First-principles data

## ordered Mg0.5Hg0.5Se (No. 31), electrons as charge carriers
HSE06 with spin–orbit coupling results
Seebeck coefficient at 300 K (doping 1e+18 per cm³): -244 μV/K
Seebeck coefficient at 300 K (doping 1e+19 per cm³): -87 μV/K
Seebeck coefficient at 300 K (doping 1e+20 per cm³): -24 μV/K